formula & space group & functional & net magnetic moment μ [Bohr magnetons per atom] \\
\hline
triclinic CuNi2CrO6 & P-1 & r2SCAN+U & 0.50 \\
monoclinic KNa3(O2)4 & C2/m & r2SCANh & 0.00 \\